Computed values

[r2SCAN+rVV10] Mg-doped wurtzite ZnO with Mg on 25% of cation sites, zero pressure, one Zn36Mg12O48 SQS: effective number of nearest neighbors of Zn = 4.0, mean bond length around Zn = 1.970 Å, effective number of nearest neighbors of Mg = 4.0, mean bond length around Mg = 1.960 Å, effective number of nearest neighbors of O = 4.0, mean bond length around O = 1.967 Å
[r2SCAN+rVV10] rock salt ZnO with uncompensated vacancies on 2.08% of the O sites, fully relaxed Zn48O47 supercell: effective number of nearest neighbors of Zn = 5.9, mean bond length around Zn = 2.127 Å, effective number of nearest neighbors of O = 6.0, mean bond length around O = 2.127 Å
[r2SCAN+rVV10] zb-ZnO:Mg with Mg on 8.33% of cation sites, zero pressure, one Zn44Mg4O48 SQS: effective number of nearest neighbors of Zn = 4.0, mean bond length around Zn = 1.967 Å, effective number of nearest neighbors of Mg = 4.0, mean bond length around Mg = 1.956 Å, effective number of nearest neighbors of O = 4.0, mean bond length around O = 1.966 Å
[r2SCAN+rVV10] rock salt Zn0.67Mg0.33O with uncompensated vacancies on 6.25% of the O sites, zero pressure, one Zn32Mg16O45 SQS: effective number of nearest neighbors of Zn = 5.4, mean bond length around Zn = 2.133 Å, effective number of nearest neighbors of Mg = 6.0, mean bond length around Mg = 2.099 Å, effective number of nearest neighbors of O = 5.9, mean bond length around O = 2.115 Å